At the r²SCAN+rVV10 level, Pd₂O₅S (P2/m) shows a ρ of 5.48 g cm⁻³, an energy relative to the most stable decomposition products of 24 meV/atom, an E_coh of 4.23 eV atom⁻¹ and a Fermi-level density of states of 0.05 per eV per atom.
At the r2SCAN level, BaZrO2 (I4/mmm) shows a calculated Eg of 0.00 eV.
At the r²SCAN+rVV10 level, silver bismuth selenide (Ag₂Bi₄Se₇) (R3̄m) shows a B0 of 43 GPa.
According to r2SCAN, calcium yttrium oxide (Ca₂Y₂O₅) (C2/m) has a ρ of 4.33 g cm⁻³, an energy relative to the most stable decomposition products of 94 meV/atom and an E_coh of 6.44 eV atom⁻¹.
At the r²SCAN+rVV10 level, Mn₃P₂S₇ (P3m1) shows a ρ of 2.82 g cm⁻³, an energy relative to the most stable decomposition products of 147 meV/atom and an E_coh of 3.85 eV atom⁻¹.
At the r2SCAN level, copper scandium zirconium sulfide (CuScZrS₄) (Imma) shows a magnetic moment of 0.00 μB per atom.
At the r2SCAN level, Ni3Cu3Te (Amm2) shows a ρ of 8.89 g cm⁻³, an energy relative to the most stable decomposition products of 52 meV/atom, an E_coh of 3.99 eV atom⁻¹ and a Fermi-level density of states of 0.69 per eV per atom.
At the r2SCAN level, GaV2O6 (P21/c) shows a calculated smallest valence-to-conduction band separation at the same k-point of 0.28 eV and a calculated energy gap including spin-orbit interaction of 0.13 eV.
At the r2SCAN level, RaTi2Sb2 (I4/mmm) shows an E_f of -0.74 eV atom⁻¹.
At the r2SCAN level, HfAlBO₅ (P2₁/c) shows a calculated smallest valence-to-conduction band separation at the same k-point of 4.60 eV.
According to r²SCAN+rVV10, the (202̄1) surface plane of rubidium mercury phosphide (Rb₂HgP) (P6₃/mmc) has a surface energy per unit area of 0.37 J/m2.
According to r²SCAN+DMFT on the frontier bands at 600 K, lithium vanadium oxide (LiV₂O₄) (Fd3̄m) (bands: r2scan, kelvin: 600) has a single-axis instantaneous local moment (frontier-band DMFT) of 1.45 μB.
At the r²SCAN+rVV10 level, VMnSe₃F (P1) (remark: the magnetic order is undecided) shows a magnetic moment of 0.73 μB per atom.
According to r2SCAN, the (101̄0) surface plane of α-dicalcium silicate (P3̄m1) has an ionization potential of 4.80 eV.
At the r2SCAN level, copper silicide (Cu₅Si₂) (Pmmn) shows a magnetic moment of 0.00 μB per atom.
At the r²SCAN+U+rVV10 level, nickel tungsten oxide (NiW₂O₇) (Pnma) (remark: the magnetic order is undecided) shows a maximum magnetic moment on an individual atom of 1.70 μB, a Js of 0.21 T and a min(E_non-FM) − EFM of 0.0 meV per magnetic atom.
At the PBEsol+DMFT at 600 K with J = 0 eV and a fixed double counting, paramagnetic level, Ge2VN4 (P63/mmc) (j: 0.0, double counting: fixed, bands: pbesol, kelvin: 600) shows a calculated paramagnetic-phase band gap from dynamical mean-field theory of 0.0 eV, a correlation-induced mass enhancement calculated with DMFT of 1.42, a Sommerfeld constant per formula unit calculated within DMFT of 17.8 mJ/(mol K²), a largest screened local moment along one axis from paramagnetic DMFT of 0.33 μB and a largest single-axis instantaneous local moment from dynamical mean-field theory of 1.54 μB.
According to r2SCAN, Ca₂Si₃S (R3̄m) has a calculated smallest valence-to-conduction band separation at the same k-point of 0.87 eV.
At the r2SCAN level, Al₃Be₆MgCa₂P₉ (P6₃) shows a volume of 17.1 Å3/atom.
At the r2SCAN level, Ti₃Nb₂Fe₇ intermetallic (P3̄m1) shows an elastic shear modulus of 79 GPa and an E-modulus of 202 GPa.
According to r2SCAN, LiBe₄H₂₇B₆ (P4̄) has a ρ of 0.65 g cm⁻³, an energy relative to the most stable decomposition products of 23 meV/atom and an E_coh of 3.22 eV atom⁻¹.
According to r²SCAN+DMFT at 600 K with a fixed double counting, NiPd₃ intermetallic (Pm3̄m) (double counting: fixed, bands: r2scan, kelvin: 600) has a relative DMFT spectral weight of the magnetic ions at the poorer gap edge (taken as 0 for no gap or a gap set by a wide band) of 0.00 %.
According to r2SCAN, gallium hafnium oxide (Ga₂HfO₃) (P2₁/c) has a ρ of 6.95 g cm⁻³, an energy relative to the most stable decomposition products of 102 meV/atom, an E_coh of 5.82 eV atom⁻¹ and a Fermi-level density of states of 0.05 per eV per atom.
At the r2SCAN level, strontium yttrium antimonide (Sr₃Y₂Sb₄) (P1) shows an E_f of -1.25 eV atom⁻¹.